Calculated properties

Within r²SCAN, the (20-1) Ni7Si3 surface (#12) (spin polarization neglected) is found to have a work function of 4.93 eV.